{"formula": "a Si dangling bond (backed by one Ge, one O and one Si) near the interface of HfO2/SiO2 on Si0.75Ge0.25(001) strained to Si", "case": "0.6 Å into the Si0.75Ge0.25 from interface 1, the upper (001) face of Si0.75Ge0.25 against SiO2, total charge 0, reaction: Si• + H2S → Si-SH + H", "xc": "RPBE", "remark": "one path at one site in one model; the released atom ends up bonded, not free; more than one step, with one saddle converged; not checked against measurements", "saddle-point energy relative to the neutral dangling bond and H2S at infinite separation [eV]": 1.87}
{"formula": "Si_2O≡Si dangling bond near the interface in Si(001)/SiO2/HfO2", "case": "0.6 Å into the Si from interface 1, the upper (001) face of Si against SiO2, total charge 0, reaction: Si• + H2S → Si-SH + H", "xc": "DFT-HSE06", "remark": "one path at one site in one model; the released atom ends up bonded, not free; more than one step, with one saddle converged; not checked against measurements", "saddle-point energy relative to the neutral dangling bond and H2S at infinite separation [eV]": 1.27}